DFT results

Crystal & Space group & Method & Remark & Formation energy from the elements [eV per atom] \\
\hline
Mg$_{4}$Pt$_{4}$Rh$_{4}$ScTi$_{3}$ & P$\bar{4}$2m & HSE06 & - & -1.0 \\
Cl$_{6}$Cs$_{2}$Pb & P$\bar{3}$m1 & PBEsol & - & -1.4 \\
Ag$_{4}$Al$_{3}$Cu$_{4}$GaTi$_{4}$ & P$\bar{4}$3m & PET-OMAD-S (machine-learned potential) & - & -0.2 \\
In3GaAs2Sb2 & C2/m & HSE06 & doubtful: it includes the strain energy of another functional's geometry & 0.0 \\
GaInK$_{2}$S$_{4}$ & Pc & MACE-MPA-0 (machine-learned potential) & - & -1.0 \\
MoSi$_{4}$V & Cmme & PET-OMat-S (machine-learned potential) & - & -0.5 \\
Bi$_{2}$CaF$_{8}$ & I4/mmm & PBEsol+D3(BJ) & doubtful: it includes the strain energy of another functional's geometry & -2.8 \\
Ca2Ni2Zn & Immm & r2SCAN & - & -0.2 \\